Computed values

crystal  space group  system  theory  remark  result  experiment
Pb6SeTe5  Pmmm, No. 47  neutral vacancy on the Te sublattice (site 3 of 3), cell size N_atoms = 24  HISS  -  computed widest DOS gap near the Fermi level E_F 0.591 eV; computed E_LUMO − E_HOMO 0.591 eV  -
(0001)-oriented Ba3RhC3N3 surface  P6_3/m, No. 176  slab thickness = 8.6 Å  r²SCAN  -  work function 1.9 eV  -
MoIrSi  Pnma  neutral Ir vacancy, 24-atom cell, from the pure elements  LDA  doubtful: it includes the strain energy of another functional's geometry  E_f 2.4 eV  -
scandium gallium nitride (ScGaN2)  C2/m, No. 12  (010) facet, slab thickness = 6.2 Å  r2SCAN+rVV10  doubtful: the cells may differ in a second way, such as a distortion that only some of them made, so their differences needn't come from the stated change  electron affinity χ 3.2 eV  -
CoAuIn intermetallic  P3m1, No. 156  (11-20) facet, slab thickness = 6.7 Å  HSE06  -  DOS within ~0.2 eV of E_F 0.271 states/eV per atom; spin polarization near the Fermi level -3.62 %; highest spin moment of any atom 1.989 μB  -
francium vanadium telluride (FrVTe2)  C2/c, No. 15  -  PBEsol  -  ΔE_f -0.5 eV/atom  -
V3Cu intermetallic  Cmmm, No. 65  -  vdW-DF-C09  -  DOS within ~0.2 eV of E_F 0.927 states/eV per atom; average Fermi velocity 3.242 10⁵ m/s  -
Pt4SeS3  Pm-3m  -  BEEF-vdW  -  V/N 17 Å³/atom  -
CsH6AsC2Se2  C2/c, No. 15  -  r²SCAN  -  unit-cell parameter a 9.956 Å; b 10.15 Å; cell parameter along the c axis 9.810 Å  -
barium molybdenum oxide (BaMoO4)  C2/c, No. 15  Ir dopant on a Mo site, 1 out of 4  r²SCAN  -  total spin moment m_s of the cell 1 μB; highest spin moment of any atom 0.464 μB; optical transition energy (median) 7.779 eV  -
Co4NiPt4Cu intermetallic  Cm, No. 8  -  r²SCAN  -  DOS within ~0.4 eV of E_F 0.855 states/eV per atom; spin polarization near the Fermi level -59.53 %; highest spin moment of any atom 2.153 μB; formation energy referenced to the Cm phases of Co4Ni5Cu and Co4Pt5Cu -16.04 meV per atom  -
barium molybdenum telluride (BaMo6Te8)  R-3, No. 148  neutral C interstitial defect, cell size N_atoms = 30  PBEsol  doubtful: the average over energy may be far from the value at the Fermi level itself, and can even change the other way  DOS within ~0.4 eV of E_F 0.303 states/eV per atom  -
HfZr3Bi4 intermetallic  Pmmn, No. 59  neutral Hf antisite on the Zr site (next to 6 Bi, 2 Hf and 2 Zr), supercell size: 32 atoms, reference: pure elements  PBEsol  -  E_f 0.4 eV  -
LiNbO2  P63/mmc  Co substituting for Nb, 25% Co  r²SCAN  -  unit-cell parameter a 2.896 Å; cell parameter along the c axis 10.31 Å; mean distance between the dopant and its 6 nearest neighbours 2.068 Å; relative variation of the volume per atom -1.707 %  -
lithium carbide (LiC6)  P6/mmm, No. 191  (10-10) facet, slab thickness = 3.7 Å  PBEsol  -  surface energy per unit area 3.9 J m-2  -
Hf2NiAsP  P63/mmc  (10-10) surface, 13.0 Å film  PBEsol  -  surface energy per unit area 2.1 J m-2  -
Sc2Cu2In intermetallic  P4/mbm, No. 127  Ni dopant on a Cu site, 1 out of 12  r²SCAN  -  unit-cell parameter a 7.220 Å; cell parameter along the c axis 3.413 Å; mean distance between the dopant and its 9 nearest neighbours 2.691 Å; relative variation of the volume per atom -0.679 %  -
TaVMo2S6Se2  Pm, No. 6  -  rev-vdW-DF2  -  magnetic moment per atom 0.1 μB per atom  -
Ti6CSb2  Fm-3m, No. 225  -  PET-OMat-S (machine-learned potential)  -  V/N 16 Å³/atom  -
palladium platinum germanide (Pd4Pt2Ge3)  Amm2, No. 38  -  LDA  -  ΔE_f -0.5 eV/atom  -
In4AsP3S8Se8  C2, No. 5  -  PBEsol  -  m_e* 0.96 m₀  -
CaI2  R-3m  Te substituting for I, 1 in 24  HSE06+D3  -  computed widest DOS gap near the Fermi level E_F 2.744 eV; computed E_LUMO − E_HOMO 1.484 eV; total spin moment m_s of the cell 1 μB  undoped CaI2 (P-3m1): band gap = 6.0 eV
TiIrCo6 intermetallic  P4/mmm, No. 123  neutral vacancy on the Co sublattice (next to 8 Co and 4 Ir), cell size N_atoms = 32  r²SCAN  doubtful  DOS within ~0.4 eV of E_F 0.832 states/eV per atom; spin polarization near the Fermi level -56.11 %; total spin moment m_s of the cell 38.37 μB; highest spin moment of any atom 1.944 μB  -
lithium zirconium selenide (LiZrSe2)  P-3m1, No. 164  -  mBEEF  -  DOS within ~0.2 eV of E_F 0.405 states/eV per atom; average Fermi velocity 5.164 10⁵ m/s  -
(010)-oriented Ag2Nb3Se6Te surface  Amm2, No. 38  slab thickness = 15.2 Å  optB88-vdW  -  DOS within ~0.2 eV of E_F 0.229 states/eV per atom  -
Mg2Cu3Zn intermetallic  P6_3/mmc, No. 194  -  LDA  -  DOS within ~0.4 eV of E_F 0.332 states/eV per atom  -
AuCuAg2 intermetallic  P4/mmm, No. 123  -  r²SCAN  doubtful: the cell and its end members may not have kept one structure  formation energy referenced to the Pm-3m phases of AuCu3 and AuAg3 64.97 meV per atom  -
GeSiO4  Cmmm, No. 65  Br dopant on an O site (next to 1 Ge and 2 Si), 1 out of 16  AM05  doubtful: the moment doesn't fit the electron count, so bands are partly filled on this k-mesh  total spin moment m_s of the cell 0.892 μB; highest spin moment of any atom 0.325 μB  -
GeSi4  I-4m2, No. 119  neutral vacancy on the Si sublattice (site 1 of 5), 50-atom cell, Si-rich growth conditions  TPSS  doubtful: it includes the strain energy of another functional's geometry  E_f 3.1 eV  -
CoNi3GeSi3  Pmm2, No. 25  Au dopant on a Ni site (10-fold site), 1 out of 12  HSE06  -  DOS within ~0.4 eV of E_F 0.129 states/eV per atom  -
Hf2Zr3C2N3  Cm  neutral Zr-on-Hf antisite (next to 6 N), 30-atom cell, from the pure elements  PET-OMat-S (machine-learned potential)  -  E_f 0.0 eV  -
vanadium gallium carbide (V3GaC)  Cmcm, No. 63  (110) facet, slab thickness = 11.3 Å  HSE06  -  DOS within ~0.2 eV of E_F 0.346 states/eV per atom  -